Formula  System  Functional  Remark  Result
free-standing (001) slab of polar orthorhombic (Pca21) HfO2 with 8 cation layers  c as the polar axis, uptake of 2 H2O per surface plus transfer of 1 H⁺ from the positive to the negative surface, cell area 26 Å²  r2SCAN+rVV10  not checked against measurements; sensitive to the arrangement of H; the k-mesh can miss a band edge  ionization energy I at the face with positive polarization charge 6.03 eV; IP (P⁻ surface) 5.11 eV; Eea (positively polarised face) 1.56 eV; electron affinity of the negative polar surface 0.64 eV; theoretical band gap (counting any surface states) 4.48 eV
free-standing (111) slab of polar orthorhombic (Pca21) Hf0.5Zr0.5O2 with 6 cation layers  spontaneous polarization along c, Hf/Zr/Hf/Zr plane sequence, 1 OH⁻/45 Å² added to the + face, 1 H⁺/45 Å² to the − face  one-shot HSE06 on r2SCAN+rVV10 orbitals and geometries  this method missed its lab check; sensitive to the arrangement of H; the k-mesh can miss a band edge  IP (bulk VBM, P⁺ surface) 7.78 eV; ionization energy from the bulk VBM at the negative polar surface 7.14 eV